First-principles data

At the PBEsol level, In7P4As3 [R3m] (remark: without LO-TO splitting) shows a highest Γ-point phonon frequency of 320 1/cm.